{"compound": "NbPtCu4", "space_group": "F-43m", "method": "DFT-r2SCAN", "abs. cross section per particle volume (small sphere in water, 400–700 nm) [μm²/μm³]": 11, "abs. cross section per particle volume (small sphere in water, 700–1350 nm) [μm²/μm³]": 3.7}
{"compound": "Sc4TiRu5", "space_group": "P4/mmm", "method": "DFT-r2SCAN", "imaginary dielectric function ε2 (interband only) at 0.5 eV": 38, "imaginary dielectric function ε2 (interband only) at 0.75 eV": 16, "imaginary dielectric function ε2 (interband only) at 1 eV": 5.5, "imaginary dielectric function ε2 (interband only) at 1.25 eV": 3.3, "imaginary dielectric function ε2 (interband only) at 1.5 eV": 6.7, "imaginary dielectric function ε2 (interband only) at 2 eV": 14}
{"compound": "Ti5Ru4Zn", "space_group": "P4/mmm", "method": "DFT-r2SCAN", "imaginary dielectric function ε2 (interband only) at 3 eV": 25, "imaginary dielectric function ε2 (interband only) at 5 eV": 13}
{"compound": "Sr3Sn2MoO9", "space_group": "C2/m", "method": "r2SCAN+U", "absolute local spin moment on Mo including SOC [μ_B]": 1.08}
{"compound": "BeGa2S4", "space_group": "I-4", "method": "DFT-r2SCAN", "m*_DOS (electrons) [m_e]": 0.55, "NC (300 K) [per cm³]": 1e+19, "energy distance from the lowest conduction band to the next [eV]": 0.12, "hole effective mass [m_e]": 0.85, "DOS effective mass m*_DOS (holes) [m_e]": 2.7, "300 K effective density of valence-band states NV [per cm³]": 1.1e+20}
{"compound": "YAuO", "space_group": "P4/nmm", "method": "DFT-r2SCAN", "mean Bader basin volume V_Bader of Y [Å^3]": 13.3, "mean Bader basin volume V_Bader of Au [Å^3]": 27.1, "mean Bader basin volume V_Bader of O [Å^3]": 13.0}
{"compound": "Cs2TlSbF6", "space_group": "R3", "method": "r2SCAN shifted to the HSE06 gap", "long-wavelength refractive index": 1.67, "high-frequency relative permittivity": 2.78, "index of refraction n for 589 nm light": 1.70, "Δn (long-wavelength limit)": 0.021, "birefringence at 589 nm": 0.026, "constringence": 30}
{"compound": "Au8Ga3", "space_group": "Cmmm", "method": "DFT-r2SCAN", "mean ε2 over 800–2500 nm (interband only, no Drude term)": 48}
{"compound": "BaCa2Mg2Sn2", "space_group": "R-3m", "method": "DFT-r2SCAN", "N(EF) [per eV per atom]": 0.20}
{"compound": "Ag6InAl2", "space_group": "C2/c", "method": "DFT-r2SCAN", "zz component of the In electric-field-gradient tensor in its principal axis system [×10²¹ V/m²]": 3.07, "asymmetry parameter of the electric field gradient at In": 0.46, "In NQCC (absolute value) [MHz]": 57.4, "highest nuclear quadrupole resonance frequency of indium [MHz]": 9.39, "zz component of the Al electric-field-gradient tensor in its principal axis system [×10²¹ V/m²]": 0.48, "asymmetry parameter of the electric field gradient at Al": 0.64}
{"compound": "CaRhAuGa2", "space_group": "P4/nmm", "method": "DFT-r2SCAN", "plasma frequency [eV]": 4.97, "rms Fermi velocity ⟨v_F²⟩^(1/2) [×10⁵ m/s]": 6.19, "ρλ [×10⁻¹⁶ Ω m²]": 13.3, "ωp,min [eV]": 3.84, "maximum plasma energy ħω_p [eV]": 5.45, "ρ × λ (best axis) [×10⁻¹⁶ Ω m²]": 11.1}
{"compound": "Y2Nb2GeSi", "space_group": "P4mm", "method": "DFT-r2SCAN", "ρλ along the worst axis [×10⁻¹⁶ Ω m²]": 46.3, "current spin polarisation P [%]": 28}